Formula, Case, Functional, Remark, Result
reaction Rh(EtCp)(cod)* → Rh(cyclo[CCH2CH2CHCHCH2CH2CH])(EtCp)* + H* on Rh(211) precovered with 7.9 NH per nm², "1.78 nm² cell, cod: 1,5-cyclooctadiene", harmonic transition-state theory on optB88-vdW//rev-vdW-DF2, "the same calculation in rev-vdW-DF2 missed its lab check on clean surfaces' barriers; may be too fast, as any rise to the separated fragments isn't counted", log10 of the forward rate constant in s⁻¹ (200 °C) 6.9; log10 of the forward rate constant in s⁻¹ (300 °C) 7.9; log10 of the forward rate constant in s⁻¹ (400 °C) 8.6
reaction (MeCp)* → cyclo[C(CH2)CHCHCHCH]* + H* on Hf/N-terminated HfN(100), -, harmonic transition-state theory on rev-vdW-DF2, this method missed its lab check on barriers, "log10 of the forward rate constant in s⁻¹ (200 °C) 2.0; log10 of the forward rate constant in s⁻¹ (300 °C) 3.8; log10 of the forward rate constant in s⁻¹ (400 °C) 5.0; log10 of the backward rate constant in s⁻¹ (300 °C, per site at unit coverages) 0.1"